First-principles data

Task: estimate the SevenNet-0 (machine-learned potential) result for LaLuAl₂O₆ [R32].
Answer: ΔEf -3.3 eV per atom